Simulation summary

| Crystal | Symmetry | System | Theory | Work function Φ [eV] |
|---|---|---|---|---|
| SrZn2 (10-10) | P63/mmc | 15.0 Å thick film | SOGGA | 2.42 |